At the HSE06 on r²SCAN geometries level, an O atom (bonded to 1 In, 1 Ga and 1 Zn; 3.80 Å from the defect) at interstitial H (charge +1; as a hydroxyl; nearest metals Zn at 2.4 Å, Zn at 2.4 Å, Ga at 2.7 Å, In at 2.9 Å and Zn at 3.4 Å) in reduced-density amorphous InGaZnO4 (ρ = 4.75 g cm⁻³) (remark: such values missed their lab check; a learned potential made the glass) shows a C_Q(¹⁷O) of 4.62 MHz.